Within PBEsol, intermetallic UAu2Sn (space group R-3m) is found to have an average DOS within approximately ±0.4 eV of the Fermi level of 1.722 states/eV per atom and a largest atomic spin magnetic moment of 2.029 Bohr magnetons. Within r²SCAN+D3(BJ), C4N5Te3 (space group P-1) is found to have an average DOS within approximately ±0.4 eV of the Fermi level of 0.191 states/eV per atom. Mn2Co2Al7 (space group C2/m) (-1% biaxial strain in the (001) plane) was studied in PBEsol (remark: doubtful: this method may have relaxed the cell to another structure than the given one), where its average DOS within approximately ±0.4 eV of the Fermi level equals 0.647 states/eV per atom and its largest atomic spin magnetic moment equals 0.033 Bohr magnetons. Within r2SCAN, Fe10CoPd (space group C2/m) is found to have an average DOS within approximately ±0.4 eV of the Fermi level of 0.535 states/eV per atom, a spin polarization near the Fermi level of -52.00 % and a largest atomic spin magnetic moment of 3.019 Bohr magnetons.